Simulation summary

The recoil ejection of Cu from the surface of bare Cu(100) (kick 50° from the outward normal at a random open azimuth to the Cu atom, which has 8 Cu-Cu bonds to the surface and is outermost, 1.01 nm² cell at 0 K, one trajectory after a recoil of 8.799 eV) was studied in r2SCAN molecular dynamics (remark: may be off, as the trajectory didn't conserve energy well), where its magnetization integrated over the atomic spheres of the Cu at 15.43 fs equals 0.00 μ_B, its magnetization integrated over the atomic spheres of the Cu at 32.56 fs equals 0.00 μ_B, its magnetization integrated over the atomic spheres of the Cu at 46.33 fs equals 0.00 μ_B, its magnetization integrated over the atomic spheres of the Cu at 62.44 fs equals 0.00 μ_B, its magnetization integrated over the atomic spheres of the Cu at 81.45 fs equals 0.00 μ_B and its magnetization integrated over the atomic spheres of the Cu at 101.61 fs equals 0.00 μ_B.